[DFT (r2SCAN)] Mg3SSe2 (Immm) (remark: without LO-TO splitting): ω_max(Γ) = 260 cm⁻¹